Computed values

We ran PET-MAD-S 1.6 (machine-learned potential) on the (0001) surface of Rh in R-3m (13.1 Å film) and found that its surface energy is 2.2 J/m2.
When a (100)-oriented Ba2MgS2I2 surface in No. 139 (7.4 Å thick film) is calculated with vdW-DF3-opt1 (remark: doubtful: it includes the strain energy of another functional's geometry), the surface energy is 0.6 J/m2.
We ran r²SCAN on a (100)-oriented PbFCl-type CeOCl surface (4.0 Å thick film) and found that its surface energy is 0.4 J/m2.
When a (110)-oriented Ti4Ta4W3 surface in No. 12 (8.9 Å thick film) is calculated with GGA-PBEsol, the surface energy is 2.7 J/m2.
We ran GGA-PBEsol on a (111)-oriented Ni6In2N surface in No. 225 (17.3 Å thick film) and found that its surface energy is 1.4 J/m2.
When a (110)-oriented Zr3Au surface in No. 123 (11.3 Å thick film) is calculated with HISS+SOC (remark: doubtful: it includes the strain energy of another functional's geometry), the surface energy is 1.7 J/m2.
We ran PET-OMat-S (machine-learned potential) on a (100)-oriented trirutile-type NiSb2O6 surface (7.0 Å thick film) and found that its surface energy is 1.2 J/m2.
We ran HSE on a (11-20)-oriented YbZn2As2 surface in No. 164 (4.1 Å thick film) (remark: doubtful: it includes the strain energy of another functional's geometry) and found that its surface energy is 0.7 J/m2.
We ran PET-OMat-S (machine-learned potential) on a (001)-oriented Ni3Ge surface in No. 59 (8.6 Å thick film) and found that its surface energy is 1.5 J/m2.
We ran PET-OMAD-S (machine-learned potential) on a (110)-oriented Sc4HfCu5 surface in No. 123 (9.0 Å thick film) and found that its surface energy is 1.3 J/m2.
We ran r²SCAN on a (110)-oriented RuPt2Ni2Al5 surface in No. 99 (4.2 Å thick film) and found that its surface energy is 1.7 J/m2.
We ran r²SCAN on the (110) surface of Ti2WAl in P4/mmm (11.4 Å film) and found that its surface energy is 2.4 J/m2.
We ran HSE on a (010)-oriented MnCO3 surface in No. 13 (14.3 Å thick film) (remark: not the ground state) and found that its surface energy is 0.7 J/m2.
When a (110)-oriented BeCdSe2 surface in No. 122 (8.0 Å thick film) is calculated with SCAN (remark: doubtful: it includes the strain energy of another functional's geometry), the surface energy is 0.4 J/m2.
We ran r²SCAN on a (10-10)-oriented Sc2RhGa3 surface in No. 194 (9.1 Å thick film) and found that its surface energy is 1.3 J/m2.
When a (100)-oriented Ba6Au2Al surface in No. 69 (5.7 Å thick film) is calculated with GGA-PBEsol, the surface energy is 0.4 J/m2.
When the (110) surface of SrSn4 in Cmcm (18.3 Å film) is calculated with PET-MAD-S 1.6 (machine-learned potential), the surface energy is 0.5 J/m2.
When a (11-20)-oriented In2AlNAs2 surface in No. 156 (5.9 Å thick film) is calculated with HSE (remark: doubtful: it includes the strain energy of another functional's geometry), the surface energy is 0.6 J/m2.
When a (010)-oriented sigma-Ni2P2O7 surface (14.7 Å thick film) is calculated with HISS (remark: not the ground state; doubtful: it includes the strain energy of another functional's geometry), the surface energy is 0.7 J/m2.
When a (010)-oriented Sc6Te2Se surface in No. 12 (7.6 Å thick film) is calculated with PET-MAD-S 1.6 (machine-learned potential), the surface energy is 1.2 J/m2.
When a (100)-oriented BaPdGe3 surface in No. 107 (4.5 Å thick film) is calculated with optB88-vdW (remark: doubtful: it includes the strain energy of another functional's geometry), the surface energy is 0.8 J/m2.
When the (100) surface of Zr3FeCu in C2/m (3.9 Å film) is calculated with GGA-PBEsol, the surface energy is 1.9 J/m2.
When a (11-20)-oriented MgCd3ZnTe5 surface in No. 160 (6.8 Å thick film) is calculated with PET-OMat-S+D3(BJ) (machine-learned potential), the surface energy is 0.4 J/m2.
When the (11-20) surface of Zr3NbGa2C2 in P3m1 (4.9 Å film) is calculated with PET-OMAD-S (machine-learned potential), the surface energy is 2.2 J/m2.